| compound | case | functional | remark | net Bader charge of the tantalum atom in the ground state [e] | net Bader charge of the core-ionized tantalum atom, core-hole charge included [e] | highest minus lowest initial-state Ta 4f7/2 core-level shift (CLS) among like atoms [eV] |
|---|---|---|---|---|---|---|
| structurally distorted (100)-oriented cubic TaN with a bare surface | surface Ta atom (bonded to 5 N, and to Si of the adsorbate; 0.5 Å below the adsorbate-free surface's top heavy atom; one of 2 alike) beside reacted Si2H6 (split into 2 × SiH3 (on Ta)), areal coverage of 0.65 per square nanometer | r²SCAN on r²SCAN+rVV10 geometries | the thin slab distorts; the surface is metastable, as it has a lower form; other products may be lower | 1.66 | 1.12 | 0.16 |